DFT results

CH3C(O)NCH on the (0001) surface of ruthenium; rev-vdW-DF2; net adsorbate charge (Bader partitioning of the electron density) -0.68 e; ΔΦ upon adsorption (1 adsorbate per 1.02 nm²) -1.05 eV; highest-frequency harmonic mode of the adsorbate 3070 cm⁻¹
gas-phase reaction WO2H2 → WO2H + H; a collision-limit estimate on ωB97M-V//PBE0-D3(BJ) (remark: not checked against measurements); upper-bound log10 k(p→∞) at 200 °C, with k in s⁻¹ -20.1; upper-bound log10 k(p→∞) at 300 °C, with k in s⁻¹ -13.6; upper-bound log10 k(p→∞) at 400 °C, with k in s⁻¹ -9.0